DFT results

intermetallic CaRu2Ga3 in Cmcm, Pd_Ru, 1/8 substitution | PBEsol+DMFT | maximum long-time d-shell magnetic moment in the paramagnetic phase 0.111 μ_B | instantaneous d-shell moment (maximum over sites) 1.453 μ_B
TaW3S2Se6 in Pm, neutral W-on-Se antisite (site 5 of 6), 24-atom cell, from the pure elements | hybrid DFT (HSE06) (remark: doubtful: it includes the strain energy of another functional's geometry) | formation energy E_f 5.9 eV